Calculated properties

Within transition-state theory on HSE06-D3(BJ)//r2SCAN+rVV10, the reaction O-WCl4* + Si2H6 → O-WHCl3* + SiH2(SiH3)Cl (ligand swap with a co-reactant; following O-H* + WCl5 → O-WCl4* + HCl; the grafted W is bonded to one O and one OH of the surface) on hydroxylated (101) surface of α-cristobalite SiO<sub>2</sub>, 4.9 OH nm⁻², all single silanols (A = 1.63 nm² per surface cell) (remark: not checked against measurements; the reference surface relaxed to a lower form) is found to have a log10[k(300 °C)/s⁻¹], starting from the adsorbed state of 5.6 and a log10[k(400 °C)/s⁻¹], starting from the adsorbed state of 6.7.